Calculated properties

Zn2Sr2Sb2O (space group P63/mmc), neutral Vac_{Sr} defect (3-fold site), 42-atom simulation cell by r2SCAN meta-GGA → average displacement of first-nearest-neighbor atoms away from the defect site 0.257 Å, largest displacement of a host atom 0.316 Å
Zn6Cd2S5Se3 (space group P3m1), neutral Vac_{S} defect (site 3 of 5), 48-atom simulation cell by HSE06 hybrid DFT → average displacement of first-nearest-neighbor atoms away from the defect site -0.210 Å, largest displacement of a host atom 0.701 Å
SnGe2SiO8 (space group P2/m), neutral O vacancy (next to 2 Ge and 1 Sn), 48-atom cell by r2SCAN meta-GGA → average displacement of first-nearest-neighbor atoms away from the defect site -0.207 Å, largest displacement of a host atom 0.795 Å
intermetallic PtCu5Zn6 (space group Immm), neutral Cu_{Zn} defect (next to 7 Cu, 1 Pt and 4 Zn), 36-atom simulation cell by DFT (PBEsol) → average displacement of first-nearest-neighbor atoms away from the defect site -0.019 Å, largest displacement of a host atom 0.045 Å
MgTiPd (space group P4/nmm), neutral Ti vacancy, 54-atom cell by r2SCAN meta-GGA → average displacement of first-nearest-neighbor atoms away from the defect site -0.034 Å, largest displacement of a host atom 0.126 Å
intermetallic NbMnFeAl (space group F-43m), neutral Al_{Nb} defect, 32-atom simulation cell by DFT (PBEsol) → average displacement of first-nearest-neighbor atoms away from the defect site -0.036 Å, largest displacement of a host atom 0.041 Å
intermetallic YZrMo4 (space group F-43m), neutral Vac_{Y} defect, 24-atom simulation cell by r2SCAN meta-GGA → average displacement of first-nearest-neighbor atoms away from the defect site -0.029 Å, largest displacement of a host atom 0.033 Å
Zr3Ti4NiSi8 (space group Pm), neutral Si vacancy (site 1 of 8), 32-atom cell by r2SCAN meta-GGA → average displacement of first-nearest-neighbor atoms away from the defect site -0.010 Å, largest displacement of a host atom 0.123 Å
MnVP2O8F2 (space group P-1), neutral F vacancy, 28-atom cell by r2SCAN meta-GGA → average displacement of first-nearest-neighbor atoms away from the defect site 0.300 Å, largest displacement of a host atom 0.397 Å
K2BaMnV2O8 (space group P-3m1), neutral Mn-on-V antisite, 28-atom cell by HSE06 hybrid DFT → average displacement of first-nearest-neighbor atoms away from the defect site -0.013 Å, largest displacement of a host atom 0.035 Å
lead cadmium tin telluride Pb4Cd2SnTe7 (space group Cm), neutral Cd_{Pb} defect (site 2 of 4), 42-atom simulation cell by r2SCAN meta-GGA → average displacement of first-nearest-neighbor atoms away from the defect site -0.137 Å, largest displacement of a host atom 0.139 Å
Mo3WS2Te6 (space group Pmm2), neutral S_{Te} defect (site 1 of 3), 24-atom simulation cell by r²SCAN+rVV10 → average displacement of first-nearest-neighbor atoms away from the defect site -0.071 Å, largest displacement of a host atom 0.105 Å
intermetallic Ag4Cu (space group C2/m), neutral Vac_{Ag} defect, 30-atom simulation cell by r2SCAN meta-GGA → average displacement of first-nearest-neighbor atoms away from the defect site -0.037 Å, largest displacement of a host atom 0.154 Å
Y8Ge5S (space group I-4), neutral Vac_{Y} defect (3-fold site), 28-atom simulation cell by r2SCAN meta-GGA → average displacement of first-nearest-neighbor atoms away from the defect site 0.176 Å, largest displacement of a host atom 0.406 Å
intermetallic BaPtZn4 (space group Pmma), neutral Vac_{Zn} defect (site 2 of 3), 24-atom simulation cell by r2SCAN meta-GGA → average displacement of first-nearest-neighbor atoms away from the defect site 0.064 Å, largest displacement of a host atom 0.403 Å
Pb4SeTe3 (space group Pm), neutral Se_{Te} defect (site 1 of 3), 32-atom simulation cell by HSE06 hybrid DFT → average displacement of first-nearest-neighbor atoms away from the defect site -0.074 Å, largest displacement of a host atom 0.145 Å
intermetallic Pd3Au (space group I4/mmm), neutral Au_{Pd} defect (site 2 of 2), 32-atom simulation cell by r2SCAN meta-GGA → average displacement of first-nearest-neighbor atoms away from the defect site 0.016 Å, largest displacement of a host atom 0.020 Å
intermetallic FePtPdNi (space group Amm2), neutral Vac_{Ni} defect (site 1 of 2), 32-atom simulation cell by r2SCAN meta-GGA → average displacement of first-nearest-neighbor atoms away from the defect site -0.019 Å, largest displacement of a host atom 0.064 Å
TlIO4 (space group I41/a), neutral O vacancy, 24-atom cell by r2SCAN meta-GGA → average displacement of first-nearest-neighbor atoms away from the defect site -0.076 Å, largest displacement of a host atom 0.262 Å
johachidolite AlCaB3O7, neutral Vac_{Ca} defect, 48-atom simulation cell by r2SCAN meta-GGA → average displacement of first-nearest-neighbor atoms away from the defect site 0.101 Å, largest displacement of a host atom 0.198 Å
lanthanum rhodium phosphide La3Rh9P2 (space group P-3m1), neutral Vac_{La} defect (site 2 of 2), 28-atom simulation cell by r2SCAN meta-GGA → average displacement of first-nearest-neighbor atoms away from the defect site -0.042 Å, largest displacement of a host atom 0.135 Å
intermetallic MgLaAu4Zn2 (space group R-3m), neutral Vac_{Mg} defect, 32-atom simulation cell by r2SCAN meta-GGA → average displacement of first-nearest-neighbor atoms away from the defect site -0.142 Å, largest displacement of a host atom 0.277 Å
InSn2Se4 (space group I-42d), neutral Sn-on-In antisite, 28-atom cell by DFT (PBEsol) → average displacement of first-nearest-neighbor atoms away from the defect site 0.078 Å, largest displacement of a host atom 0.561 Å
ZrSSe (space group P3m1), neutral Vac_{S} defect (site 4 of 4), 36-atom simulation cell by r²SCAN+D3(BJ) → average displacement of first-nearest-neighbor atoms away from the defect site 0.366 Å, largest displacement of a host atom 0.383 Å
lanthanum iridium copper phosphide La2Ir3CuP4 (space group P-4m2), neutral Vac_{La} defect, 30-atom simulation cell by DFT (PBEsol) → average displacement of first-nearest-neighbor atoms away from the defect site -0.030 Å, largest displacement of a host atom 0.146 Å
intermetallic Ti5NbAl6 (space group Immm), neutral Vac_{Al} defect (next to 4 Al, 1 Nb and 7 Ti), 36-atom simulation cell by r2SCAN meta-GGA → average displacement of first-nearest-neighbor atoms away from the defect site 0.006 Å, largest displacement of a host atom 0.028 Å
CeAgCd2 (space group Fm-3m), neutral Ag-on-Cd antisite, 32-atom cell by DFT (PBEsol) → average displacement of first-nearest-neighbor atoms away from the defect site -0.031 Å, largest displacement of a host atom 0.060 Å
Zn2Hg2SeTe3 (space group P3m1), neutral Vac_{Zn} defect (site 2 of 2), 32-atom simulation cell by r2SCAN meta-GGA → average displacement of first-nearest-neighbor atoms away from the defect site -0.113 Å, largest displacement of a host atom 0.146 Å
intermetallic WFeIr6 (space group P4/mmm), neutral Vac_{W} defect, 32-atom simulation cell by DFT (PBEsol) → average displacement of first-nearest-neighbor atoms away from the defect site 0.001 Å, largest displacement of a host atom 0.032 Å
Zn5Mg2STe6 (space group R3m), neutral Vac_{Te} defect (site 2 of 6), 42-atom simulation cell by r2SCAN meta-GGA → average displacement of first-nearest-neighbor atoms away from the defect site 0.097 Å, largest displacement of a host atom 1.900 Å
yttrium gallium tin germanide Y2GaSnGe (space group P21/m), neutral Vac_{Y} defect, 30-atom simulation cell by DFT (PBEsol) → average displacement of first-nearest-neighbor atoms away from the defect site -0.015 Å, largest displacement of a host atom 0.159 Å
vanadium tin germanide V6SnGe (space group Pm-3), neutral Va_{Ge} defect, 32-atom simulation cell by r2SCAN meta-GGA → average displacement of first-nearest-neighbor atoms away from the defect site 0.046 Å, largest displacement of a host atom 0.079 Å